- LiMg2Sc2AsS4(101) slab [C2/m]: r²SCAN+rVV10 surface energy 0.7 J/m²
- TaIrGe [F-43m], (111) surface: r2SCAN (remark: may be polar) surface energy 2.2 J/m²
- Ni2Al3Ge(111) slab [Pn-3m], no spin: r2SCAN surface energy 1.5 J/m²
- Cs2RbTlCu4Ge4Se12(210) slab [P4cc]: r2SCAN surface energy 0.2 J/m²
- FeAl3O6(0001) slab [R3]: r²SCAN+U surface energy 1.6 J/m²
- Po5Te4I(10-1) slab [C2/m]: r²SCAN+rVV10 surface energy 0.2 J/m²
- ThPa2Te3 [Cmcm], (113) surface: r²SCAN+rVV10 surface energy 0.9 J/m²
- YbOs3PtSb12(10-11) slab [R-3]: r2SCAN surface energy 1.1 J/m²
- Sc3ZnN(110) slab [Pm-3m]: PBEsol surface energy 1.7 J/m²
- Sr3W2O7(101) slab [I4/mmm]: r2SCAN (remark: perhaps lowered by a distortion) surface energy 1.1 J/m²
- antiperovskite Sc3InB(210) slab [Pm-3m]: r2SCAN surface energy 1.6 J/m²
- ordered Hf0.5Ti0.5O2(111) slab [Pca21]: r2SCAN surface energy 1.2 J/m²
- BaLaSn2O6(0001) slab [R32]: r²SCAN+rVV10 surface energy 0.3 J/m²
- Nb9Ge2Sb(10-11) slab [P-3c1]: r2SCAN surface energy 2.2 J/m²
- Ca2Pb(100) slab [Pnma]: r2SCAN surface energy 0.6 J/m²
- WMo [Cmmm], (001) surface: r2SCAN surface energy 3.3 J/m²